Simulation summary

| Crystal | System | Functional | Remark | ν̃_harm [cm^-1] |
|---|---|---|---|---|
| hydroxylated (101) face of α-cristobalite SiO2 with 4.9 OH nm⁻² present as single silanols | gain peak (mostly the antisymmetric C-H stretch of CH3 bonded to N; the higher in wavenumber of 2 such) in the infrared difference spectrum (after less before, reacting groups only, field normal to the surface, 20 cm-1 line width) of the step O-H* + HfCp(NMe2)3 → O-Hf(C5H5)(NMe2)2* + HNMe2, slab model with a cell area of 1.6 nm² | r2SCAN+rVV10 | such values missed their lab check in r2SCAN+rVV10; the product may have lower forms | 3109 |